formula, space group, method, states at the Fermi level per eV per atom of its element (Hf 5d), states at the Fermi level per eV per atom of its element (V 3d), states at the Fermi level per eV per atom of its element (Ru 4d)
Hf5VRu4, P4/mmm, r²SCAN, 0.19, 0.22, 0.11